* tetragonal Rb2NiBr5 (space group I4mm): DFT-PBEsol frequency of the lowest Γ-point optical mode (negative values denote imaginary frequencies) 28.93 cm-1
* SrYAuSe3 (space group Cmcm): DFT-r2SCAN ΔEf -1.70 eV atom⁻¹
* Ba3V2O8 (space group R-3m): DFT-PBEsol ΔEf -2.95 eV atom⁻¹
* triclinic BeCdGeS3O (space group P1): DFT-PBEsol frequency of the lowest Γ-point optical mode (negative values denote imaginary frequencies) 82.57 cm-1, average high-frequency dielectric constant 5.953, n_avg (long-wavelength limit, mean over directions) 2.440